Computed values

With HSE06, we obtain for Ba2CdB2O6 (R-3m) (cell parameters taken from Ba2MgB2O6) a calculated E_g (direct) of 5.592 eV.
Calculations on Pb4SnSe5 (R-3m) (at 4.5 GPa) with GW (G0W0@r2SCAN) (remark: doubtful: the gap is so narrow that the bands may be crossed or inverted) yield a calculated E_g (direct) of 0.065 eV.
With HSE06, we obtain for SnZnSeTe (P21/m) a calculated E_g (direct) of 1.282 eV.
Calculations on Fr3YLu2S6 (C2/m) (at 4 GPa) with LAK yield a calculated E_g (direct) of 2.947 eV.
With HSE06, we obtain for Ag2GeSTe2 (Cmc21) (+1.6% uniaxial deformation along [100], cell otherwise fixed) a calculated E_g (direct) of 0.858 eV and a median optical transition energy of 3.692 eV.
With r2SCAN, we obtain for MoCo2NiSi5 (Cm) (remark: doubtful: the gap is so narrow that the bands may be crossed or inverted) a calculated E_g (direct) of 0.540 eV.
Calculations on Mg2Hg2S3Se (R3m) with PBEsol yield a calculated E_g (direct) of 0.401 eV.
Calculations on NaIn3P2Te2 (P-4m2) (cell parameters taken from AgIn3P2Te2) with CAM-B3LYP yield a calculated E_g (direct) of 4.257 eV.